Simulation summary

Task: estimate the evGW0@PBEsol result for a (001)-oriented surface of rock-salt potassium bromide (thickness t = 13.1 Å) (remark: doubtful).
Answer: spectral absorptance of the suspended film at a wavelength of 589 nm 0.000 % and spectral absorptance of the suspended film at a wavelength of 193 nm 0.000 %

Task: estimate the PBEsol result for the (10-10) surface of Ta2Nb (space group P-3m1) (12.0 Å film).
Answer: spectral absorptance of the suspended film at a wavelength of 589 nm 20.33 % and spectral absorptance of the suspended film at a wavelength of 193 nm 17.23 %

Q: What does rev-vdW-DF2 give for a two-dimensional (2D) nanosheet of boron monoselenide (space group R3̄m, #166) (1 layer thick)?
A: The spectral absorptance of the suspended film at a wavelength of 589 nm is 0.000 % and the spectral absorptance of the suspended film at a wavelength of 193 nm is 26.96 %.

Task: estimate the HSE06 result for a (100) thin film of Rb₂AuCuTe₂ (ca. 8 Å thick, in the ordered crystal's own setting, outermost Rb sites occupied by Tl).
Answer: spectral absorptance of the suspended film at a wavelength of 589 nm 12.45 % and spectral absorptance of the suspended film at a wavelength of 193 nm 7.366 %